Relaxed structures from a DFT study of H2O adsorbed on Ru(10-15) precovered with 2.4 Me-amd per nm²

They can include metastable forms and reference structures, such as a clean host or a free molecule. Learned potentials proposed many of the starting structures, and made any amorphous part.

A slab (C16H38N8ORu100), relaxed in rev-vdW-DF2 with the first 50 atoms held:
163
Lattice="14.2115 0 0 -6.4626 11.9131 0 0 0 25" pbc="T T F"
Ru 7.378 0.919 6
Ru 6.086 3.301 6
Ru 4.793 5.684 6
Ru 3.501 8.067 6
Ru 2.208 10.449 6
Ru 0.273 0.148 6.134
Ru -1.02 2.53 6.134
Ru -2.312 4.913 6.134
Ru -3.605 7.296 6.134
Ru -4.897 9.678 6.134
Ru 4.793 1.058 6.803
Ru 3.501 3.441 6.803
Ru 2.208 5.824 6.803
Ru 0.916 8.206 6.803
Ru -0.377 10.589 6.803
Ru 11.899 0.287 6.937
Ru 10.607 2.67 6.937
Ru 9.314 5.053 6.937
Ru 8.022 7.435 6.937
Ru 6.729 9.818 6.937
Ru 2.208 1.198 7.607
Ru 0.916 3.581 7.607
Ru -0.377 5.963 7.607
Ru -1.669 8.346 7.607
Ru -2.962 10.729 7.607
Ru 9.314 0.427 7.741
Ru 8.022 2.81 7.741
Ru 6.729 5.192 7.741
Ru 5.437 7.575 7.741
Ru 4.144 9.957 7.741
Ru -0.377 1.338 8.411
Ru -1.669 3.72 8.411
Ru -2.962 6.103 8.411
Ru -4.254 8.485 8.411
Ru -5.547 10.868 8.411
Ru 6.729 0.567 8.544
Ru 5.437 2.949 8.544
Ru 4.144 5.332 8.544
Ru 2.852 7.714 8.544
Ru 1.559 10.097 8.544
Ru 11.25 1.477 9.214
Ru 9.957 3.86 9.214
Ru 8.665 6.242 9.214
Ru 7.372 8.625 9.214
Ru 6.08 11.008 9.214
Ru 4.144 0.706 9.348
Ru 2.852 3.089 9.348
Ru 1.559 5.471 9.348
Ru 0.267 7.854 9.348
Ru -1.026 10.237 9.348
Ru 8.662 1.621 10.017
Ru 7.374 4.002 10.021
Ru 6.084 6.386 10.02
Ru 4.796 8.772 10.024
Ru 3.502 11.144 10.012
Ru 1.57 0.852 10.122
Ru 0.281 3.231 10.124
Ru -1.016 5.614 10.12
Ru -2.308 7.995 10.122
Ru -3.595 10.38 10.121
Ru 6.071 1.753 10.768
Ru 4.786 4.144 10.779
Ru 3.501 6.527 10.77
Ru 2.198 8.91 10.791
Ru 0.917 11.294 10.765
Ru 10.597 5.738 10.94
Ru 9.299 8.136 10.942
Ru 8.014 10.518 10.94
Ru 13.175 0.997 10.954
Ru 11.883 3.363 10.956
Ru -0.402 9.033 11.647
Ru -1.685 11.425 11.646
Ru 10.578 1.113 11.701
Ru 3.49 1.888 11.65
Ru 9.278 3.493 11.727
Ru 2.194 4.265 11.653
Ru 7.991 5.883 11.738
Ru 0.894 6.647 11.65
Ru 6.718 8.272 11.717
Ru 5.436 10.662 11.709
Ru 0.881 2.031 12.34
Ru -0.414 4.387 12.346
Ru -1.713 6.785 12.347
Ru -2.996 9.165 12.34
Ru -4.274 11.544 12.326
Ru 7.93 1.241 12.476
Ru 6.668 3.601 12.469
Ru 5.392 5.998 12.463
Ru 4.089 8.396 12.5
Ru 2.77 10.786 12.466
Ru 12.524 2.201 13.147
Ru 11.339 4.591 13.121
Ru 9.995 6.968 13.083
Ru 8.694 9.373 13.142
Ru 1.585 8.581 13.216
Ru 7.499 11.746 13.152
Ru 5.451 1.376 13.301
Ru 4.185 3.844 13.296
Ru 2.841 6.154 13.277
Ru 0.303 10.939 13.291
H 5.817 9.056 14.397
O 4.95 8.688 14.704
H 5.306 11.707 14.745
N 11.295 1.838 14.793
H 5.115 7.72 14.766
H 10.036 0.117 14.904
H 3.041 1.603 14.874
N 10.616 4.054 14.942
H 8.055 7.281 15.076
N 8.122 9.362 15.126
C 11.042 0.459 15.221
N 4.919 0.73 15.178
H 6.428 3.423 15.2
N 7.785 11.652 15.209
H 0.213 1.821 15.285
C 10.504 2.776 15.334
N 4.549 4.337 15.287
N 2.819 5.884 15.308
H 10.284 6.073 15.346
N 0.19 11.106 15.334
H 8.795 5.077 15.387
H 1.091 7.054 15.384
C 9.87 5.089 15.644
H 1.887 9.91 15.564
C 3.601 1.118 15.686
H 8.761 1.646 15.828
C 8.108 8.082 15.828
C 7.935 10.486 15.843
C -0.818 11.78 15.905
H 3.025 0.231 16.003
C 0.077 0.983 15.983
C 5.763 3.864 15.956
C 3.74 5.162 15.966
C 1.817 6.614 16.083
C 1.08 10.324 16.188
H 11.127 0.345 16.319
C 9.439 2.364 16.322
H 9.018 7.93 16.437
H 13.348 1.166 16.531
H 3.657 1.835 16.526
H 6.305 4.691 16.452
H 7.227 7.976 16.489
H 0.915 0.995 16.7
H 5.557 3.076 16.703
H 8.836 3.211 16.661
H 9.991 5.022 16.741
H 2.263 7.429 16.682
H 0.555 9.482 16.674
H 1.252 5.945 16.757
H 1.551 10.943 16.975
H 9.865 1.862 17.204
C 7.881 10.388 17.348
C -1.146 11.528 17.357
C 3.872 5.324 17.462
H -1.581 10.522 17.484
H 4.29 6.316 17.709
H 7.011 9.783 17.651
H 8.776 9.885 17.745
H 4.606 0.347 17.752
H 7.788 11.366 17.826
H 4.515 4.56 17.907
H 2.887 5.265 17.944
H -0.237 11.565 17.974

A slab (C16H38N8ORu100), relaxed in rev-vdW-DF2 with the first 50 atoms held:
163
Lattice="14.2115 0 0 -6.4626 11.9131 0 0 0 25" pbc="T T F"
Ru 7.378 0.919 6
Ru 6.086 3.301 6
Ru 4.793 5.684 6
Ru 3.501 8.067 6
Ru 2.208 10.449 6
Ru 0.273 0.148 6.134
Ru -1.02 2.53 6.134
Ru -2.312 4.913 6.134
Ru -3.605 7.296 6.134
Ru -4.897 9.678 6.134
Ru 4.793 1.058 6.803
Ru 3.501 3.441 6.803
Ru 2.208 5.824 6.803
Ru 0.916 8.206 6.803
Ru -0.377 10.589 6.803
Ru 11.899 0.287 6.937
Ru 10.607 2.67 6.937
Ru 9.314 5.053 6.937
Ru 8.022 7.435 6.937
Ru 6.729 9.818 6.937
Ru 2.208 1.198 7.607
Ru 0.916 3.581 7.607
Ru -0.377 5.963 7.607
Ru -1.669 8.346 7.607
Ru -2.962 10.729 7.607
Ru 9.314 0.427 7.741
Ru 8.022 2.81 7.741
Ru 6.729 5.192 7.741
Ru 5.437 7.575 7.741
Ru 4.144 9.957 7.741
Ru -0.377 1.338 8.411
Ru -1.669 3.72 8.411
Ru -2.962 6.103 8.411
Ru -4.254 8.485 8.411
Ru -5.547 10.868 8.411
Ru 6.729 0.567 8.544
Ru 5.437 2.949 8.544
Ru 4.144 5.332 8.544
Ru 2.852 7.714 8.544
Ru 1.559 10.097 8.544
Ru 11.25 1.477 9.214
Ru 9.957 3.86 9.214
Ru 8.665 6.242 9.214
Ru 7.372 8.625 9.214
Ru 6.08 11.008 9.214
Ru 4.144 0.706 9.348
Ru 2.852 3.089 9.348
Ru 1.559 5.471 9.348
Ru 0.267 7.854 9.348
Ru -1.026 10.237 9.348
Ru 8.664 1.619 10.016
Ru 7.375 4.002 10.02
Ru 6.092 6.39 10.026
Ru 4.792 8.771 10.021
Ru 3.501 11.145 10.019
Ru 1.569 0.853 10.123
Ru 0.282 3.231 10.127
Ru -1.014 5.61 10.116
Ru -2.308 7.999 10.119
Ru -3.597 10.379 10.119
Ru 6.072 1.754 10.767
Ru 4.788 4.144 10.783
Ru 3.496 6.526 10.775
Ru 2.191 8.902 10.794
Ru 0.915 11.292 10.764
Ru 10.597 5.739 10.932
Ru 9.298 8.14 10.946
Ru 8.013 10.517 10.942
Ru 13.172 0.996 10.957
Ru 11.884 3.362 10.956
Ru 0.896 6.644 11.648
Ru -0.393 9.04 11.642
Ru -1.684 11.422 11.646
Ru 10.581 1.12 11.698
Ru 3.485 1.891 11.653
Ru 9.282 3.495 11.725
Ru 2.197 4.265 11.66
Ru 7.998 5.881 11.733
Ru 6.709 8.274 11.729
Ru 5.423 10.65 11.723
Ru 0.877 2.025 12.344
Ru -1.725 6.779 12.33
Ru -2.994 9.167 12.344
Ru -4.275 11.544 12.327
Ru -0.414 4.393 12.35
Ru 7.932 1.24 12.474
Ru 6.681 3.595 12.462
Ru 5.404 6.026 12.459
Ru 4.075 8.4 12.469
Ru 2.774 10.759 12.474
Ru 11.337 4.599 13.119
Ru 9.998 6.966 13.083
Ru 8.703 9.374 13.139
Ru 12.52 2.208 13.153
Ru 7.507 11.747 13.155
Ru 5.436 1.38 13.289
Ru 4.198 3.843 13.288
Ru 2.899 6.17 13.279
Ru 1.597 8.568 13.258
Ru 0.308 10.974 13.302
H -0.723 8.222 14.478
H 0.012 6.872 14.552
H 5.244 11.732 14.723
N 11.287 1.877 14.803
H 7.783 7.198 14.84
H 9.987 0.192 14.898
H 3.054 1.836 14.928
N 10.612 4.097 14.947
O 0.079 7.802 14.883
N 7.938 9.271 15.044
N 4.793 0.683 15.119
C 11.004 0.499 15.215
H 6.351 3.057 15.187
N 7.697 11.569 15.205
N 4.683 4.327 15.256
H 10.236 6.124 15.306
N 3.349 6.24 15.3
N 0.118 11.134 15.336
H 0.36 1.692 15.413
C 10.507 2.822 15.351
H 8.775 5.089 15.394
H 2.646 8.206 15.354
H 2.779 0.211 15.586
C 3.469 1.075 15.6
C 9.853 5.135 15.633
C 7.622 7.963 15.612
H 2.03 10.401 15.708
C 7.686 10.362 15.784
H 8.745 1.732 15.871
C 5.784 3.634 15.932
C 4.135 5.353 15.923
H 6.557 7.897 15.908
C -0.979 11.713 15.851
C 0.031 0.854 16.042
C 2.937 7.415 16.064
H 11.09 0.366 16.31
C 1.084 10.524 16.251
C 9.459 2.419 16.36
H 6.481 4.346 16.409
H 13.267 1.139 16.471
H 8.252 7.723 16.49
H 3.498 1.495 16.623
H 0.764 9.526 16.594
H 5.431 2.918 16.697
H 8.893 3.274 16.738
H 9.994 5.103 16.729
H 2.065 7.215 16.712
H 3.758 7.831 16.673
H 0.757 0.73 16.864
H 1.272 11.167 17.13
H 9.896 1.882 17.216
H -2.507 10.98 17.163
C -1.47 11.344 17.23
C 7.369 10.198 17.251
C 4.414 5.514 17.403
H 6.475 9.565 17.366
H 5.276 6.181 17.58
H -0.864 10.554 17.683
H 7.167 11.155 17.739
H 8.189 9.694 17.786
H 4.986 0.301 17.905
H 4.641 4.55 17.869
H 3.55 5.947 17.918

A slab (C16H38N8ORu100), relaxed in rev-vdW-DF2 with the first 50 atoms held:
163
Lattice="14.2115 0 0 -6.4626 11.9131 0 0 0 25" pbc="T T F"
Ru 7.378 0.919 6
Ru 6.086 3.301 6
Ru 4.793 5.684 6
Ru 3.501 8.067 6
Ru 2.208 10.449 6
Ru 0.273 0.148 6.134
Ru -1.02 2.53 6.134
Ru -2.312 4.913 6.134
Ru -3.605 7.296 6.134
Ru -4.897 9.678 6.134
Ru 4.793 1.058 6.803
Ru 3.501 3.441 6.803
Ru 2.208 5.824 6.803
Ru 0.916 8.206 6.803
Ru -0.377 10.589 6.803
Ru 11.899 0.287 6.937
Ru 10.607 2.67 6.937
Ru 9.314 5.053 6.937
Ru 8.022 7.435 6.937
Ru 6.729 9.818 6.937
Ru 2.208 1.198 7.607
Ru 0.916 3.581 7.607
Ru -0.377 5.963 7.607
Ru -1.669 8.346 7.607
Ru -2.962 10.729 7.607
Ru 9.314 0.427 7.741
Ru 8.022 2.81 7.741
Ru 6.729 5.192 7.741
Ru 5.437 7.575 7.741
Ru 4.144 9.957 7.741
Ru -0.377 1.338 8.411
Ru -1.669 3.72 8.411
Ru -2.962 6.103 8.411
Ru -4.254 8.485 8.411
Ru -5.547 10.868 8.411
Ru 6.729 0.567 8.544
Ru 5.437 2.949 8.544
Ru 4.144 5.332 8.544
Ru 2.852 7.714 8.544
Ru 1.559 10.097 8.544
Ru 11.25 1.477 9.214
Ru 9.957 3.86 9.214
Ru 8.665 6.242 9.214
Ru 7.372 8.625 9.214
Ru 6.08 11.008 9.214
Ru 4.144 0.706 9.348
Ru 2.852 3.089 9.348
Ru 1.559 5.471 9.348
Ru 0.267 7.854 9.348
Ru -1.026 10.237 9.348
Ru 8.663 1.621 10.017
Ru 7.374 4.002 10.021
Ru 6.084 6.386 10.02
Ru 4.796 8.772 10.024
Ru 3.502 11.144 10.012
Ru 1.57 0.852 10.123
Ru 0.281 3.231 10.124
Ru -1.016 5.614 10.12
Ru -2.308 7.995 10.122
Ru -3.595 10.38 10.121
Ru 6.071 1.753 10.768
Ru 4.785 4.144 10.779
Ru 3.501 6.527 10.77
Ru 2.198 8.91 10.791
Ru 0.917 11.294 10.765
Ru 10.597 5.738 10.94
Ru 9.299 8.136 10.942
Ru 8.014 10.518 10.94
Ru 13.175 0.997 10.954
Ru 11.883 3.363 10.956
Ru -0.402 9.033 11.647
Ru -1.685 11.425 11.646
Ru 10.578 1.113 11.701
Ru 3.49 1.888 11.65
Ru 9.278 3.493 11.727
Ru 2.194 4.265 11.653
Ru 7.991 5.883 11.738
Ru 0.894 6.647 11.65
Ru 6.718 8.272 11.717
Ru 5.436 10.662 11.709
Ru 0.881 2.031 12.34
Ru -0.413 4.387 12.346
Ru -1.713 6.785 12.347
Ru -2.996 9.165 12.34
Ru -4.274 11.544 12.327
Ru 7.93 1.241 12.475
Ru 6.668 3.601 12.468
Ru 5.393 5.998 12.462
Ru 4.089 8.397 12.499
Ru 2.771 10.786 12.466
Ru 12.524 2.202 13.147
Ru 11.339 4.591 13.121
Ru 9.995 6.968 13.083
Ru 8.694 9.373 13.142
Ru 1.584 8.581 13.215
Ru 7.499 11.746 13.152
Ru 5.451 1.376 13.301
Ru 4.185 3.845 13.296
Ru 2.841 6.154 13.277
Ru 0.303 10.939 13.291
H 5.816 9.056 14.398
O 4.948 8.688 14.704
H 5.305 11.707 14.743
N 11.296 1.838 14.794
H 5.112 7.72 14.765
H 10.036 0.118 14.903
H 3.05 1.597 14.889
N 10.618 4.054 14.943
H 8.049 7.278 15.072
N 8.117 9.359 15.124
C 11.042 0.46 15.221
N 4.936 0.74 15.184
H 6.443 3.432 15.187
N 7.784 11.649 15.209
H 0.219 1.818 15.286
C 10.505 2.777 15.335
N 4.564 4.348 15.283
N 2.836 5.897 15.31
H 10.287 6.073 15.347
N 0.209 11.119 15.335
H 8.798 5.078 15.389
H 1.111 7.072 15.393
C 9.872 5.09 15.645
H 1.907 9.922 15.555
C 3.622 1.13 15.702
H 8.76 1.65 15.825
C 8.1 8.078 15.825
C 7.932 10.483 15.842
C 5.784 3.879 15.946
C -0.79 11.8 15.912
H 3.056 0.245 16.043
C 0.079 0.98 15.983
C 3.763 5.179 15.964
C 1.844 6.636 16.089
C 1.109 10.344 16.186
H 11.128 0.344 16.318
C 9.44 2.365 16.323
H 6.331 4.708 16.431
H 9.008 7.926 16.437
H 13.351 1.167 16.53
H 3.685 1.862 16.529
H 7.217 7.973 16.484
H 0.917 0.99 16.7
H 5.583 3.096 16.7
H 8.84 3.212 16.665
H 9.994 5.023 16.742
H 2.298 7.455 16.675
H 0.589 9.508 16.688
H 1.285 5.974 16.775
H 1.593 10.97 16.959
H 9.865 1.857 17.202
C 7.877 10.385 17.347
C -1.101 11.569 17.372
C 3.908 5.353 17.457
H -1.566 10.577 17.513
H 7.01 9.776 17.65
H 4.317 6.351 17.693
H 8.774 9.886 17.745
H 4.679 0.412 17.771
H 7.78 11.363 17.826
H 4.563 4.599 17.902
H 2.928 5.288 17.949
H -0.182 11.582 17.973

A slab (C16H38N8ORu100), relaxed in rev-vdW-DF2 with the first 50 atoms held:
163
Lattice="14.2115 0 0 -6.4626 11.9131 0 0 0 25" pbc="T T F"
Ru 7.378 0.919 6
Ru 6.086 3.301 6
Ru 4.793 5.684 6
Ru 3.501 8.067 6
Ru 2.208 10.449 6
Ru 0.273 0.148 6.134
Ru -1.02 2.53 6.134
Ru -2.312 4.913 6.134
Ru -3.605 7.296 6.134
Ru -4.897 9.678 6.134
Ru 4.793 1.058 6.803
Ru 3.501 3.441 6.803
Ru 2.208 5.824 6.803
Ru 0.916 8.206 6.803
Ru -0.377 10.589 6.803
Ru 11.899 0.287 6.937
Ru 10.607 2.67 6.937
Ru 9.314 5.053 6.937
Ru 8.022 7.435 6.937
Ru 6.729 9.818 6.937
Ru 2.208 1.198 7.607
Ru 0.916 3.581 7.607
Ru -0.377 5.963 7.607
Ru -1.669 8.346 7.607
Ru -2.962 10.729 7.607
Ru 9.314 0.427 7.741
Ru 8.022 2.81 7.741
Ru 6.729 5.192 7.741
Ru 5.437 7.575 7.741
Ru 4.144 9.957 7.741
Ru -0.377 1.338 8.411
Ru -1.669 3.72 8.411
Ru -2.962 6.103 8.411
Ru -4.254 8.485 8.411
Ru -5.547 10.868 8.411
Ru 6.729 0.567 8.544
Ru 5.437 2.949 8.544
Ru 4.144 5.332 8.544
Ru 2.852 7.714 8.544
Ru 1.559 10.097 8.544
Ru 11.25 1.477 9.214
Ru 9.957 3.86 9.214
Ru 8.665 6.242 9.214
Ru 7.372 8.625 9.214
Ru 6.08 11.008 9.214
Ru 4.144 0.706 9.348
Ru 2.852 3.089 9.348
Ru 1.559 5.471 9.348
Ru 0.267 7.854 9.348
Ru -1.026 10.237 9.348
Ru 8.663 1.619 10.018
Ru 7.373 4.003 10.021
Ru 6.09 6.388 10.026
Ru 4.792 8.771 10.017
Ru 3.503 11.147 10.015
Ru 1.569 0.852 10.123
Ru 0.282 3.229 10.124
Ru -1.015 5.614 10.12
Ru -2.306 7.995 10.122
Ru -3.595 10.379 10.12
Ru 6.074 1.755 10.764
Ru 4.786 4.144 10.782
Ru 3.499 6.527 10.762
Ru 2.202 8.909 10.785
Ru 0.916 11.294 10.766
Ru 10.598 5.74 10.938
Ru 9.297 8.136 10.947
Ru 8.013 10.518 10.941
Ru 13.173 0.995 10.954
Ru 11.882 3.363 10.955
Ru -0.401 9.037 11.649
Ru -1.683 11.423 11.648
Ru 10.58 1.117 11.7
Ru 3.488 1.89 11.652
Ru 9.279 3.495 11.727
Ru 2.195 4.263 11.657
Ru 7.997 5.88 11.732
Ru 0.895 6.646 11.652
Ru 6.702 8.274 11.729
Ru 5.427 10.654 11.722
Ru 0.878 2.022 12.345
Ru -0.413 4.39 12.34
Ru -1.708 6.788 12.345
Ru -2.997 9.167 12.341
Ru -4.272 11.543 12.328
Ru 7.928 1.244 12.476
Ru 6.673 3.597 12.468
Ru 5.384 6.025 12.465
Ru 4.083 8.384 12.475
Ru 2.786 10.772 12.47
Ru 11.347 4.599 13.12
Ru 10.001 6.967 13.084
Ru 8.7 9.369 13.135
Ru 12.516 2.201 13.152
Ru 1.61 8.58 13.213
Ru 7.509 11.743 13.158
Ru 5.442 1.376 13.297
Ru 4.187 3.852 13.295
Ru 2.857 6.177 13.273
Ru 0.306 10.945 13.295
H 5.233 11.736 14.732
N 11.301 1.884 14.815
H 7.789 7.167 14.825
H 9.982 0.213 14.934
H 3.043 1.618 14.895
N 10.664 4.114 14.968
N 7.93 9.24 15.03
H 0.996 4.39 15.108
C 11.008 0.51 15.233
N 4.933 0.768 15.184
H 6.448 3.402 15.15
H -0.501 4.126 15.246
N 7.698 11.538 15.2
N 4.604 4.39 15.265
N 2.914 5.983 15.31
H 10.338 6.148 15.333
N 0.21 11.149 15.337
H 0.404 1.661 15.429
C 10.542 2.84 15.373
H 1.292 7.295 15.435
H 8.861 5.141 15.469
C 7.619 7.93 15.597
H 1.916 9.971 15.565
C 3.629 1.177 15.713
C 9.945 5.168 15.674
O 0.315 4.202 15.785
C 7.685 10.33 15.774
H 8.774 1.774 15.915
C 5.826 3.9 15.909
C 3.855 5.268 15.946
H 6.554 7.857 15.889
C -0.783 11.84 15.916
C 0.063 0.818 16.042
H 3.067 0.307 16.093
C 2.051 6.859 16.104
C 1.124 10.399 16.196
H 11.111 0.379 16.326
H 6.416 4.727 16.346
C 9.5 2.455 16.395
H 13.309 1.12 16.481
H 3.706 1.937 16.512
H 8.247 7.696 16.477
H 2.621 7.683 16.571
H 5.621 3.153 16.698
H 0.615 9.572 16.722
H 8.947 3.319 16.772
H 10.119 5.132 16.765
H 0.793 0.673 16.857
H 1.499 6.299 16.877
H 1.608 11.047 16.951
C 7.379 10.166 17.243
H 9.939 1.921 17.25
C 4.064 5.489 17.424
H 6.511 9.501 17.368
C -1.065 11.641 17.386
H 4.503 6.485 17.608
H -1.48 10.636 17.567
H 7.148 11.12 17.724
H 4.689 0.466 17.771
H 8.221 9.697 17.777
H 4.72 4.738 17.871
H 3.101 5.46 17.951
H -0.138 11.716 17.972
